Simulation summary

| crystal | space group | method | result |
|---|---|---|---|
| HgTeF6 | P-31c | r2SCAN | m* of holes parallel to the (001) plane 1.1 m_0; c-axis hole effective mass 0.89 m_0 |
| VSnInBr6 | P312 | r2SCAN+U+rVV10 | m* of holes parallel to the (001) plane 1.3 m_0; c-axis hole effective mass 0.74 m_0 |
| SnMnHgCuSe4 | I-4 | r2SCAN+rVV10 | m* of holes parallel to the (001) plane 0.42 m_0; c-axis hole effective mass 1.7 m_0 |
| DyErO2S | P3m1 | r2SCAN | m* of holes parallel to the (001) plane 0.76 m_0; c-axis hole effective mass 5.5 m_0 |
| KGa(CO3)2 | R-3 | r2SCAN | m* of holes parallel to the (001) plane 5.0 m_0 |
| KNi3P3O11 | P21/c | r2SCAN+U | effective hole mass parallel to b 9.6 m_0; effective hole mass m_h along the reciprocal axis a* 28 m_0 |
| Y2CeRb2S6 | C2/m | r2SCAN+rVV10 | m_h* (4° from a) 1.2 m_0; effective hole mass parallel to b 1.7 m_0; m_h* (4° from c*) 7.7 m_0 |
| Cu4IBr2Cl | I-42m | r2SCAN | m* of holes parallel to the (001) plane 1.4 m_0; c-axis hole effective mass 1.4 m_0 |